DFT results

- BaPdPt$_{2}$In$_{4}$ (R$\bar{3}$m): DFT (r2SCAN) wavelength of the reflectance dip 460 nm, R$_{min}$ at the reflectivity dip 35 %
- Sr$_{2}$Cu$_{3}$GaGe$_{4}$ (P$\bar{4}$m2): DFT (r2SCAN) wavelength of the reflectance dip 620 nm, R$_{min}$ at the reflectivity dip 45 %
- Gd2SnH2 (I4/mmm): DFT (r2SCAN) wavelength of the reflectance dip 520 nm, R$_{min}$ at the reflectivity dip 43 %
- Ca$_{3}$Cu$_{2}$Zn$_{2}$Si$_{4}$ (Immm): DFT (r2SCAN) wavelength of the reflectance dip 540 nm, R$_{min}$ at the reflectivity dip 35 %
- KRh$_{2}$As$_{2}$ (I4/mmm): DFT (r2SCAN) wavelength of the reflectance dip 740 nm, R$_{min}$ at the reflectivity dip 31 %
- MgNiSn (P4/nmm): DFT (r2SCAN) wavelength of the reflectance dip 530 nm, R$_{min}$ at the reflectivity dip 30 %
- Ba$_{3}$Si$_{2}$N$_{4}$ (Imma): DFT (r2SCAN) wavelength of the reflectance dip 560 nm, R$_{min}$ at the reflectivity dip 13 %
- ScAuAs$_{2}$ (P4/nmm): DFT (r2SCAN) wavelength of the reflectance dip 500 nm, R$_{min}$ at the reflectivity dip 50 %
- MgNb$_{2}$Rh$_{2}$ (P4/mbm): DFT (r2SCAN) wavelength of the reflectance dip 410 nm, R$_{min}$ at the reflectivity dip 50 %
- Ba$_{2}$CuAuSb$_{2}$ (P$\bar{6}$m2): r2SCAN+rVV10 wavelength of the reflectance dip 400 nm, R$_{min}$ at the reflectivity dip 32 %
- SrCa$_{2}$YPt (P4/mmm): DFT (r2SCAN) wavelength of the reflectance dip 670 nm, R$_{min}$ at the reflectivity dip 56 %
- NiCuZn$_{5}$ (P4/mmm): DFT (r2SCAN) wavelength of the reflectance dip 520 nm, R$_{min}$ at the reflectivity dip 54 %
- rock salt tantalum carbide: DFT (r2SCAN) wavelength of the reflectance dip 400 nm, R$_{min}$ at the reflectivity dip 27 %
- LaSbP$_{2}$ (Cm): DFT (r2SCAN) wavelength of the reflectance dip 630 nm, R$_{min}$ at the reflectivity dip 44 %
- Cu$_{3}$Co$_{3}$Te$_{8}$ (R$\bar{3}$m): DFT (r2SCAN) wavelength of the reflectance dip 410 nm, R$_{min}$ at the reflectivity dip 42 %
- Y$_{3}$RhPd$_{2}$In$_{2}$Sn (Amm2): DFT (r2SCAN) wavelength of the reflectance dip 740 nm, R$_{min}$ at the reflectivity dip 44 %